At the r2SCAN meta-GGA level, a symmetrical [-111] tilt boundary on the (972) plane (Σ = 67) in f.c.c. rhodium (remark: this method missed its lab check) shows a grain boundary energy of 1.564 J/m² and a boundary excess volume V<sub>xs</sub> per unit area of 0.32 angstrom.
According to LAK on r2SCAN geometries, an O atom (bonded to 2 In and 2 Ga; to 2 In and 1 Ga without the defect; 2.65 Å from the defect) at interstitial H (charge -1; as H on metal; nearest metals In at 1.9 Å, In at 2.3 Å, In at 2.7 Å, In at 3.2 Å and Ga at 3.4 Å) in non-crystalline In-Ga oxide of metal composition In:Ga = 1:1 (remark: such values missed their lab check; a learned potential made the glass; usually not the lowest form at this charge) has a ¹⁷O quadrupole coupling constant (C_Q) of -1.86 MHz.